{"formula": "trigonal ordered Sn0.25Si1.25Ge0.5C", "sg": "P3m1", "xc": "vdW-DF-cx", "remark": "doubtful: it includes the strain energy of another functional's geometry", "formation energy [eV/atom]": 0.32}
{"formula": "orthorhombic TaMoIr2", "sg": "Cmmm", "xc": "DFT (LDA)", "calculated band gap [eV]": 0.00}
{"formula": "orthorhombic TaMo2Cu6Al3", "sg": "Cmmm", "xc": "EAM (force field)", "remark": "doubtful: it relaxed to a cell whose proportions differ from the given one's by over 8%", "bulk modulus [GPa]": 110}
{"formula": "tetragonal LuCo2Ge2", "sg": "I4/mmm", "case": "+3% [001] uniaxial strain, lateral dimensions fixed", "xc": "MACE-MPA-0 (machine-learned potential)", "energy relative to the unstrained cell [meV/atom]": 8.197, "uniaxial stress, positive in tension [GPa]": 5.165}